Calculated properties

NiSi2P3 (Imm2) was studied in PBEsol, where its D(E) averaged from about 0.2 eV below to about 0.2 eV above EF equals 0.234 states/eV per atom. AgLiCl2 (Pmmn) was studied in PET-MAD-S 1.6 (machine-learned potential), where its atomic volume equals 19.4 Å³/atom. AlGaScN3 (Imm2) was studied in PBE, where its a-axis lattice constant equals 3.027 angstrom, its b equals 4.387 angstrom, its cell length c equals 9.039 angstrom, its D_calc equals 5.082 g/cc, its average nearest-neighbor distance ⟨dNN⟩ equals 2.085 angstrom and its average distance from Ga to its 6 nearest neighbors equals 2.159 angstrom. A sheet of Sb4Se3Te3 (Pm) (1 layer) was studied in LDA (remark: doubtful: it includes the strain energy of another functional's geometry), where its formation energy per atom equals -0.08 eV atom⁻¹. The (001) surface of reidite (zirconium silicate) (I41/a) (8.0 Å film) was studied in PBE, where its γ_surf equals 0.86 J/m². The (10-10) surface of 1T-palladium ditelluride (10.6 Å film) was studied in LDA (remark: doubtful), where its D(E) averaged from about 0.2 eV below to about 0.2 eV above EF equals 0.324 states/eV per atom. MnV3 (Cmmm) was studied in SevenNet-0 (machine-learned potential) (remark: doubtful: it relaxed to a cell whose proportions differ from the given one's by over 8%), where its atomic volume equals 12.5 Å³/atom. Within PBEsol, the (100) surface of SbGa2P2As (Imm2) (7.8 Å film) is found to have an electron affinity of 4.81 eV.